Computed values

## Al2Ga2Sb3P in No. 156, +3% (0001) biaxial strain, out-of-plane dimension fixed
GGA-PBEsol results
strain-induced change in total energy: 19.39 meV/atom
mean in-plane stress σ∥ (positive = tensile): 3.739 GPa

## CuCo2AlO4 in C2/m
GGA-PBE results
heat of formation: -1.0 eV per atom